Calculated properties

Ca2ZnNAs (space group P21/m), (010) surface, 7.6 Å film by N12 (remark: doubtful: it includes the strain energy of another functional's geometry) -> specific surface energy 0.91 J/m2